Al4MoTi (Amm2), silicon replacing aluminum (Si_Al) (site 3 of 4), 1 out of 24 | r²SCAN | average DOS within approximately ±0.4 eV of the Fermi level 0.552 states/eV per atom
Ti4Ta2NbMoC8 (Pm) | GGA-PBEsol | average DOS within approximately ±0.4 eV of the Fermi level 0.323 states/eV per atom | ΔH_mix relative to Ti2TaNbC4 (R3m) and Ti2TaMoC4 (R3m) -0.620 meV atom⁻¹
gamma-MoC | WC | average DOS within approximately ±0.4 eV of the Fermi level 0.229 states/eV per atom
Si6CGe5 (P3m1) | GGA-PBEsol | average DOS within approximately ±0.4 eV of the Fermi level 0.088 states/eV per atom
TaMoCo3Ni3 (Amm2) | GGA-PBE | average DOS within approximately ±0.4 eV of the Fermi level 0.790 states/eV per atom
NbScSi (Fmmm), aluminum replacing silicon (Al_Si), 12.5% Al doping | GGA-PBEsol | average DOS within approximately ±0.4 eV of the Fermi level 0.681 states/eV per atom
6R-TaS2, neutral missing tantalum atom (V_Ta) (site 1 of 2), 24-atom supercell | r²SCAN | average DOS within approximately ±0.4 eV of the Fermi level 0.485 states/eV per atom
Ti6CN5 (P2/m), molybdenum replacing titanium (Mo_Ti) (site 2 of 4), 1 out of 12 | GGA-PBEsol | average DOS within approximately ±0.4 eV of the Fermi level 0.393 states/eV per atom
TaTi4C5 (R-3m), N substituting for C (site 2 of 3), 20% N | GGA-PBE | average DOS within approximately ±0.4 eV of the Fermi level 0.278 states/eV per atom
Pd2Hf (I4/mmm), neutral missing hafnium atom (V_Hf), biaxially strained by +2.4% in the (001) plane, cell of 27 atoms | r²SCAN | average DOS within approximately ±0.4 eV of the Fermi level 0.583 states/eV per atom
Li9Si4 (P63/mmc) | PBE+D3(BJ) | average DOS within approximately ±0.4 eV of the Fermi level 0.202 states/eV per atom
TiNbS4 (Pmn21) | GGA-PBEsol | average DOS within approximately ±0.4 eV of the Fermi level 0.445 states/eV per atom
WNbS3Te (P3m1) | r²SCAN+rVV10 (remark: doubtful) | average DOS within approximately ±0.4 eV of the Fermi level 0.472 states/eV per atom
ZrHf5N6 (P-62m) | r²SCAN | average DOS within approximately ±0.4 eV of the Fermi level 0.248 states/eV per atom
NiAs-type AlAs | GGA-PBE | average DOS within approximately ±0.4 eV of the Fermi level 0.212 states/eV per atom
Pt3ZnS6 (Cmmm) | GGA-PBE | average DOS within approximately ±0.4 eV of the Fermi level 0.142 states/eV per atom
AlRu2Ta (P4/mmm), niobium replacing tantalum (Nb_Ta), 1 out of 8 | r²SCAN | average DOS within approximately ±0.4 eV of the Fermi level 0.229 states/eV per atom
Mg4GaBi (R-3m), Pb substituting for Bi, 25% Pb | GGA-PBEsol | average DOS within approximately ±0.4 eV of the Fermi level 0.193 states/eV per atom
Al2GaLa2As (Imm2), neutral lanthanum-on-gallium antisite defect (La_Ga), 30-atom supercell | GGA-PBEsol | average DOS within approximately ±0.4 eV of the Fermi level 0.445 states/eV per atom
MoSi3C4 (P3m1), neutral missing carbon atom (V_C) (site 1 of 4), 32-atom supercell | GGA-PBEsol (remark: doubtful: the average over energy may be far from the value at the Fermi level itself, and can even change the other way) | average DOS within approximately ±0.4 eV of the Fermi level 0.337 states/eV per atom
Hf3ZrN4 (Pm-3m), C substituting for N (next to 6 Hf), 25% C | GGA-PBEsol (remark: doubtful) | average DOS within approximately ±0.4 eV of the Fermi level 0.274 states/eV per atom
Sc2BC2 (I4/mmm), Ti substituting for Sc, 1 in 10 | GGA-PBEsol | average DOS within approximately ±0.4 eV of the Fermi level 0.341 states/eV per atom
Al4CuIr (I422), zinc replacing aluminum (Zn_Al), 1 out of 16 | GGA-PBEsol | average DOS within approximately ±0.4 eV of the Fermi level 0.406 states/eV per atom
PdCdLi2 (Fm-3m) | PW91 | average DOS within approximately ±0.4 eV of the Fermi level 0.320 states/eV per atom
Cu3InO2 (R-3m), nitrogen replacing oxygen (N_O), 1 out of 8 | GGA-PBEsol | average DOS within approximately ±0.4 eV of the Fermi level 0.181 states/eV per atom
Sr3Ir2O7 (Ccce), neutral H interstitial, 48-atom cell | GGA-PBEsol | average DOS within approximately ±0.4 eV of the Fermi level 0.444 states/eV per atom
Nb3HfN4 (P-6m2), neutral missing nitrogen atom (V_N) (next to 6 Nb), 32-atom supercell | GGA-PBEsol | average DOS within approximately ±0.4 eV of the Fermi level 0.351 states/eV per atom
Sn3Si5C4Ge4 (P3m1), neutral Sn vacancy (next to 3 C), 48-atom cell | DFT-LDA | average DOS within approximately ±0.4 eV of the Fermi level 0.206 states/eV per atom
NiSe2 (Pa-3), sulfur replacing selenium (S_Se), 1 out of 16 | GGA-PBE | average DOS within approximately ±0.4 eV of the Fermi level 0.605 states/eV per atom
W2B (I4/mcm), molybdenum replacing tungsten (Mo_W), biaxial ε_∥ = -2% on (001), doping level 1/16 | rSCAN | average DOS within approximately ±0.4 eV of the Fermi level 0.516 states/eV per atom
ordered Hf0.875Zr0.125N (P-6m2) | RPBE | average DOS within approximately ±0.4 eV of the Fermi level 0.234 states/eV per atom
NbW2MoSe8 (Pmm2) | GGA-PBE | average DOS within approximately ±0.4 eV of the Fermi level 0.265 states/eV per atom